We ran DD-PBE0 on HSE06 geometries on the (H_{i} + C_{Si}) complex in beta-Si3N4 (charge 0, spin 1/2, about Cs symmetry, nucleus: N with 1 C at 1.44 Å and 2 Si at 1.77 Å, 1.44 Å from the atom with the most spin) (remark: this charge is never the stable one; the sign means little, as η is near 1) and found that its quadrupole coupling eQVzz/h of ¹⁴N is 2.99 MHz.